Simulation summary

| Compound | System | Functional | Remark | Result |
|---|---|---|---|---|
| bare Cu(100) | surface Cu atom (bonded to 8 Cu, and to Ge of the adsorbate; level with the adsorbate-free surface's top heavy atom) beside reacted GeH4 (split into GeH3 (on Cu) and H (on Cu)), coverage 0.99 per nm² | PBEsol ΔSCF on r2SCAN+rVV10 geometries | its lab check passed, but had no case like this; other products may be lower | BE(Cu 2p3/2) relative to the Fermi edge with single-line experimental calibration 932.72 eV; Cu 2p3/2 BE shift from the substrate signal -0.09 eV |
| α-cristobalite SiO2(101) surface with 4.9 single silanol groups per nm² | Cu atom (in C5H12CuNO; bonded to O and N, and to 2 O of the surface) of the adsorbed product of the step O-H* + Cu(dmap)2 → O-Cu(dmap)* + Hdmap (dmap = 1-dimethylamino-2-propoxo), coverage 0.61 per nm² | PBEsol ΔSCF on r2SCAN+rVV10 geometries | its lab check passed, but had no case like this; its calibration, in a metal, may not carry over; the product may have lower forms; about the mean of a spin-split line; less sure for a transition metal in a compound | Cu 2p3/2 binding energy (referenced to the vacuum level of the adsorbate-free surface, calibrated to one measured line) 939.50 eV |
| (2×1)-reconstructed Si(100) surface with each dimer atom capped by one H | Cu atom (in C5HCuF6O2; bonded to 2 O, and to 3 Si of the surface) of the adsorbed product of the step Si-H* + Cu(hfac)2 → Si-Cu(hfac)* + Hhfac, coverage 0.85 per nm² | HSE06 ΔSCF on r2SCAN+rVV10 geometries | its lab check passed, but had no case like this; its calibration, in a metal, may not carry over; the product may have lower forms; less sure for a transition metal in a compound | Cu 2p3/2 binding energy (referenced to the vacuum level of the adsorbate-free surface, calibrated to one measured line) 937.52 eV |
| clean Cu2O(111) surface | surface Cu atom (bonded to O, and to Cl of the adsorbate; 0.6 Å below the adsorbate-free surface's top heavy atom) beside reacted Si2Cl6 (split into Cl4Si2 (on Cu and O) and 2 × Cl (on Cu)), coverage 0.81 per nm² | PBEsol ΔSCF on r2SCAN+rVV10 geometries | its lab check passed, but had no case like this; another termination may be more stable; the surface is metastable, as it has a lower form; its calibration, in a metal, may not carry over; other products may be lower; less sure for a transition metal in a compound | Cu 2p3/2 binding energy (referenced to the vacuum level of the adsorbate-free surface, calibrated to one measured line) 937.42 eV |